First-principles data

r2SCAN meta-GGA gives ZrMnSi2 in Immm an interband ε2 (3 eV) of 16 and an interband ε2 (5 eV) of 13.